| Compound | Space group | Functional | Remark | Energy of formation [eV per atom] | expt. |
|---|---|---|---|---|---|
| N2PCl | P3m1 | MACE-MPA-0 (machine-learned potential) | doubtful: it includes the strain energy of another functional's geometry | 0.83 | - |
| Sn2W2SeTe7 | P3m1 | vdW-DF2 | doubtful: it includes the strain energy of another functional's geometry | 0.23 | - |
| MgNb3 | Pm-3n | DFT (PBE) | doubtful: it includes the strain energy of another functional's geometry | 0.27 | - |
| ordered WS1.25Se0.75 | Cm | DFT (PBE) | doubtful: it includes the strain energy of another functional's geometry | -0.78 | - |
| AlCd2O4 | Fd-3m | SCAN | doubtful: it includes the strain energy of another functional's geometry | -1.71 | - |
| BaSrTi2O6 | P4/mmm | RPBE | doubtful: it includes the strain energy of another functional's geometry | -3.09 | - |
| InSe | P63/mmc | revTPSS | doubtful: it includes the strain energy of another functional's geometry | -0.41 | InSe (phase not stated): formation enthalpy -28 kcal/mol, or -0.607 eV/atom (298 K) |
| ordered Ge0.125Si0.875C | P3m1 | r2SCAN meta-GGA | - | -0.27 | - |
| BiRuFe2O6 | R3 | AM05 | - | -1.07 | - |
| HgZnCs4Cl8 | Pm | DFT (PBEsol) | - | -1.60 | - |
| ZrSiGe2 | P-4m2 | SevenNet-l3i5 (machine-learned potential) | doubtful: it relaxed to a cell whose proportions differ from the given one's by over 8% | 0.22 | - |
| La2Ge | P63/mmc | SevenNet-0 (machine-learned potential) | - | -0.56 | - |
| TiCrCN | P4/mmm | DFT (PBEsol) | - | -0.84 | - |
| FeCaCO4 | Cccm | PBE+U | - | -2.25 | - |
| LuCu2Li | Fm-3m | r2SCAN meta-GGA | doubtful: it includes the strain energy of another functional's geometry | -0.05 | - |
| ordered Cd0.5Zn0.5O | Cmmm | r2SCAN meta-GGA | - | -1.38 | - |
| Fe2PI | R-3m | DFT (PBEsol) | - | -0.11 | - |
| Au3P | P-3m1 | DFT (PBEsol) | - | 0.20 | - |
| GeHf3C3Sn | P3m1 | WC | doubtful: it includes the strain energy of another functional's geometry | 0.12 | - |
| PtCoGeSi | Pm | DFT (PBEsol) | doubtful: it includes the strain energy of another functional's geometry | -0.51 | - |
| PbNiCu2 | Fm-3m | DFT (PBEsol) | - | 0.26 | - |
| SnZnGe2N4 | Cm | DFT (PBE) | doubtful: it includes the strain energy of another functional's geometry | 0.26 | - |
| VWSSe3 | P3m1 | PBE+D3(BJ) | - | -0.71 | - |
| GeSnSTe | Amm2 | MS2 | doubtful: it includes the strain energy of another functional's geometry | -0.22 | - |
| SbAlNP | R3m | PET-MAD-S 1.6 (machine-learned potential) | - | -0.01 | - |
| vacancy-ordered double perovskite Rb2SnBr6 | Fm-3m | DFT (PBE) | - | -1.36 | - |
| SrMg2CaH8 | P-3m1 | DFT-LDA | - | -0.37 | - |
| Sn2GeGa5 | P3m1 | DFT (PBEsol) | - | 0.11 | - |
| ordered Ga0.625Al0.375S | P3m1 | PET-MAD-S 1.6+D3(BJ) (machine-learned potential) | - | -0.94 | - |
| Na6CTe | P-6m2 | AM05 | doubtful: it includes the strain energy of another functional's geometry | 0.25 | - |
| Co16W6Ge6Si | Fm-3m | DFT (PBE) | - | -0.07 | - |
| AgAu2Ge | P-6m2 | DFT (PBEsol) | - | 0.12 | - |